| formula | space group | case | method | result | measured |
|---|---|---|---|---|---|
| C2ON2 | Cm | - | r2SCAN+rVV10 | theoretical density 2.04 g cm⁻³; energy of cohesion 5.50 eV per atom | - |
| lanthanum cadmium selenide La2CdSe4 | I-42d | - | r2SCAN+rVV10 | theoretical density 6.42 g cm⁻³; decomposition energy ΔE_d (compound minus competing phases) 74 meV/atom; energy of cohesion 4.76 eV per atom | La2CdSe4 (Th3P4 type, I-43d): density = 6.5 g/cm³ |
| RbTaB6O12 | P213 | - | r2SCAN+rVV10 | theoretical density 3.34 g cm⁻³; decomposition energy ΔE_d (compound minus competing phases) 78 meV/atom; energy of cohesion 6.71 eV per atom | - |
| ordered CsI2.5Br0.5 | P21/m | - | r2SCAN+rVV10 | theoretical density 4.58 g cm⁻³; decomposition energy ΔE_d (compound minus competing phases) 0 meV/atom; energy of cohesion 2.30 eV per atom | - |
| Sc-Ni-Ga compound ScNiGa5 | P4/mmm | - | r²SCAN | theoretical density 6.73 g cm⁻³; decomposition energy ΔE_d (compound minus competing phases) -7 meV/atom; energy of cohesion 3.73 eV per atom; density of states at the Fermi level 0.34 per eV per atom | - |
| ThSiTe | I4/mmm | - | r2SCAN+rVV10 | theoretical density 8.08 g cm⁻³; decomposition energy ΔE_d (compound minus competing phases) 30 meV/atom; energy of cohesion 5.58 eV per atom; density of states at the Fermi level 0.20 per eV per atom | ThSiTe (tetragonal): density = 8.07 g/cm³ (powder, calculated from X-ray cell) |
| CsGaSiO4 | Pna21 | - | r²SCAN | theoretical density 4.15 g cm⁻³; decomposition energy ΔE_d (compound minus competing phases) -31 meV/atom; energy of cohesion 5.36 eV per atom | - |
| barium magnesium selenide BaMg2Se3 | Cc | - | PBEsol | theoretical density 4.08 g cm⁻³ | - |
| CaY2Sb2Te3 | I4/mmm | - | r²SCAN | theoretical density 5.79 g cm⁻³; decomposition energy ΔE_d (compound minus competing phases) 93 meV/atom; energy of cohesion 4.13 eV per atom; density of states at the Fermi level 0.33 per eV per atom | - |
| SbOBr | P21/m | - | r2SCAN+D4 | theoretical density 4.84 g cm⁻³; decomposition energy ΔE_d (compound minus competing phases) 22 meV/atom | - |
| Sc2Mo2C3 | C2/m | - | r²SCAN | theoretical density 5.79 g cm⁻³; energy of cohesion 6.55 eV per atom; density of states at the Fermi level 0.32 per eV per atom | - |
| Na2Ge(BO3)2 | R-3m | - | r²SCAN | theoretical density 3.58 g cm⁻³; decomposition energy ΔE_d (compound minus competing phases) 61 meV/atom; energy of cohesion 5.44 eV per atom | - |
| Li-Sn-Bi compound Li2SnBi | P4/mmm | - | r2SCAN+rVV10 | theoretical density 6.40 g cm⁻³; decomposition energy ΔE_d (compound minus competing phases) 51 meV/atom; energy of cohesion 2.68 eV per atom; density of states at the Fermi level 0.28 per eV per atom | - |
| Zr-Re compound Zr3Re2 | I4/mmm | - | r²SCAN | theoretical density 11.24 g cm⁻³; decomposition energy ΔE_d (compound minus competing phases) 65 meV/atom; density of states at the Fermi level 0.74 per eV per atom | - |
| magnesium hafnium nitride MgHfN2 | R-3m | - | r²SCAN | theoretical density 8.54 g cm⁻³; energy of cohesion 6.08 eV per atom | - |
| barium osmium phosphide BaOs2P2 | I4/mmm | - | r²SCAN | theoretical density 9.55 g cm⁻³; decomposition energy ΔE_d (compound minus competing phases) -131 meV/atom; energy of cohesion 5.82 eV per atom; density of states at the Fermi level 0.34 per eV per atom | - |
| scandium titanium nitride ScTiN2 | P63/mmc | - | r²SCAN | theoretical density 4.84 g cm⁻³; decomposition energy ΔE_d (compound minus competing phases) 97 meV/atom; energy of cohesion 6.54 eV per atom; density of states at the Fermi level 0.28 per eV per atom | - |
| ScZr3Fe8 | R3m | - | r²SCAN | theoretical density 7.15 g cm⁻³; decomposition energy ΔE_d (compound minus competing phases) -1 meV/atom; energy of cohesion 5.07 eV per atom; density of states at the Fermi level 0.52 per eV per atom | - |
| strontium ytterbium nickel nitride SrYbNi2N2 | P-4m2 | - | r²SCAN | theoretical density 7.35 g cm⁻³; decomposition energy ΔE_d (compound minus competing phases) 21 meV/atom; energy of cohesion 4.60 eV per atom; density of states at the Fermi level 0.81 per eV per atom | - |
| Li2GeI4 | Cmcm | no spin | r²SCAN | theoretical density 4.36 g cm⁻³; energy of cohesion 2.61 eV per atom | - |
| ZrMo3P4 | P-6m2 | - | r²SCAN | theoretical density 6.79 g cm⁻³; energy of cohesion 5.38 eV per atom; density of states at the Fermi level 0.364 per eV per atom | - |
| Ra-Au-Hg-Tl compound Ra4AuHg2Tl | P4/mmm | - | PBE | theoretical density 8.90 g cm⁻³; energy of cohesion 1.80 eV per atom; density of states at the Fermi level 0.70 per eV per atom | - |
| cubic FeS2 | - | - | r2SCAN+rVV10 | theoretical density 5.10 g cm⁻³; decomposition energy ΔE_d (compound minus competing phases) 7 meV/atom; energy of cohesion 4.26 eV per atom | density = 5.02 g/cm³ (cubic, 298 K), cohesive energy = 1152.1 kJ/mol (standard enthalpy of atomisation at 298 K) |
| calcium titanium sulfide CaTi2S4 | P-1 | - | r²SCAN | theoretical density 3.08 g cm⁻³; decomposition energy ΔE_d (compound minus competing phases) 52 meV/atom; energy of cohesion 5.15 eV per atom; density of states at the Fermi level 0.20 per eV per atom | - |